DFT results

| crystal | space group | case | functional | remark | result |
|---|---|---|---|---|---|
| trigonal As$_{2}$BaSr$_{2}$ | P-3m1, no. 164 | $\mathrm{V_{As}}$ defect | r2SCAN+rVV10 with HSE06 band edges | further charges may be stable | transition level above valence band (+2/+1) 0.98 eV; transition level below conduction band (+2/+1) 1.05 eV |
| monoclinic CdCu$_{2}$S$_{2}$SiTe$_{2}$(100) surface | C2, no. 5 | outermost layer half a plane of Cu, subsurface Te, from the bulk band edges | r²SCAN | - | ionization energy 4.65 eV |
| monoclinic AgC$_{5}$O$_{3}$NH$_{4}$S | C2, no. 5 | - | r2SCAN+rVV10 | - | energy above hull 286 meV/atom; cohesive energy 4.82 eV/atom; density 2.82 g/cm³ |
| orthorhombic FHNaO$_{4}$PSn | Pnma, no. 62 | - | r2SCAN+rVV10 | - | layer electron affinity 1.25 eV; layer thickness between outermost nuclei 8.96 Å; layer spacing in the crystal 9.28 Å; shortest contact between layers 1.77 Å |
| tetragonal CdCu$_{2}$GeSe$_{4}$ | - | $\mathrm{Ge_{Cu}}$ defect, at the chemical potential limit most favorable to the defect | r2SCAN with HSE06 band edges | further charges may be stable | formation energy with Fermi level in mid gap 1.29 eV |
| B$_{x}$Ga$_{1-x}$P (x = 0.933) | P6$_{3}$mc, no. 186 | chemically disordered alloy | r²SCAN | - | formation energy -0.41 eV per atom |
| orthorhombic perovskite LaO$_{3}$Tm | - | $\mathrm{V_{La}}$ defect | r2SCAN with HSE06 band edges | 4f levels left out | transition level above valence band (+1/-1) 1.23 eV; transition level below conduction band (+1/-1) 5.22 eV; transition level above valence band (-2/-3) 1.53 eV; transition level below conduction band (-2/-3) 4.92 eV |
| monoclinic Ca$_{2}$O$_{7}$V$_{2}$(010) surface | C2/m, no. 12 | outermost layer Ca, subsurface 2 O | r²SCAN | - | filled surface states above valence top 0.10 eV; tensile surface stress averaged over directions -0.1 N/m |
| B2 AlRu | Pm-3m, no. 221 | V at infinite dilution | r²SCAN | it replaces Al; with a chemical potential of -1.42 eV for the replaced atom | heat of solution from its element -1.56 eV |
| BaSr4Au2O8 | I4/mmm | O vacancy | DD-RSH-CAM | further charges may be stable | transition level above valence band (+2/+1) 0.82 eV; transition level below conduction band (+2/+1) 3.58 eV; transition level above valence band (+1/0) 2.36 eV; transition level below conduction band (+1/0) 2.04 eV |
| monoclinic CO$_{8}$Rb$_{3}$V(010) surface | Cm, no. 8 | outermost layer Rb, subsurface O | r²SCAN | - | surface energy 0.26 J/m² |
| rhombohedral ScSe$_{3}$Si | R-3, no. 148 | $\mathrm{Br_{Se}}$ defect, at the chemical potential limit most favorable to the defect | r2SCAN+rVV10 with HSE06 band edges | - | formation energy with Fermi level at valence band top (charge +1) -0.44 eV; formation energy with Fermi level at valence band top (charge 0) 1.49 eV |
| orthorhombic As$_{2}$BaPd(001) surface | Cmcm, no. 63 | outermost layer As2BaPd, subsurface As2BaPd | r²SCAN | - | outer atoms move out from slab middle (Ba) 0.08 Å; outer atoms move out from slab middle (Pd) -0.20 Å |
| tetragonal In$_{5}$La$_{9}$Ru$_{4}$(001) surface | I4/mmm, no. 139 | outermost layer 4 La, subsurface LaRu$_{4}$In$_{5}$ | r²SCAN | - | surface energy 0.86 J/m² |
| diamond-cubic Ge | Fd-3m | As on Ge's site next to As on Ge's site | HSE | - | binding energy (positive if they attract) (Fermi level at the valence band's top) -0.55 eV; binding energy (positive if they attract) (Fermi level at mid-gap) -0.49 eV; binding energy (positive if they attract) (Fermi level at the conduction band's bottom) 0.19 eV; binding energy (positive if they attract) (between neutral defects) 0.19 eV |
| orthorhombic In$_{2}$O$_{4}$Sr | Pnma, no. 62 | $\mathrm{O_{i}}$ defect, at the chemical potential limit most favorable to the defect | r2SCAN with HSE06 band edges | - | formation energy with Fermi level in mid gap 2.71 eV |
| triclinic HfO$_{8}$Zr$_{3}$ | P1, no. 1 | - | r²SCAN | - | cohesive energy with spin-orbit coupling 7.53 eV/atom |
| cubic Na$_{2}$S | - | $\mathrm{Ni_{Na}}$ defect | HSE | - | transition level above valence band (+1/0) 1.81 eV; transition level below conduction band (+1/0) 1.72 eV |
| CH5B9Br5Cs | P4/nmm | (101) surface, ending in H over H, from the bulk band edges | HSE | - | ionization energy 6.85 eV |
| Ruddlesden-Popper Al$_{2}$La$_{2}$O$_{7}$Sr | - | self-trapped hole (STH) | r²SCAN | - | trapping energy 0.51 eV; level above valence band 1.64 eV; distortion energy 1.13 eV |
| orthorhombic GeIr(001) surface | Pnma, no. 62 | outermost layer Ge, subsurface Ir | r²SCAN | - | work function 4.67 eV |
| alpha-CN$_{2}$Sr | Pnma, no. 62 | $\mathrm{Si_{N}}$ defect, 4c site at fractional coordinates (0.42, 0.25, 0.32), growth optimized for forming this defect | r2SCAN with HSE06 band edges | further charges may be stable | formation energy with Fermi level in mid gap 4.33 eV |
| mullite-type Bi$_{2}$Ga$_{4}$O$_{9}$(001) surface | - | outermost layer half a plane of Bi$_{2}$O$_{2}$, subsurface 2 O | r²SCAN | - | outer atoms move out from slab middle (Bi) -0.16 Å; outer atoms move out from slab middle (O) 0.00 Å |
| rhombohedral As$_{4}$CdIn$_{4}$Se | R3m, no. 160 | $\mathrm{V_{In}}$ defect, Wyckoff position 3a at (0, 0, 0.6), chemical potentials most favourable to the defect | r2SCAN+rVV10 with HSE06 band edges | further charges may be stable | formation energy with Fermi level at valence band top (charge -2) 2.95 eV; formation energy with Fermi level at valence band top (charge -3) 3.62 eV |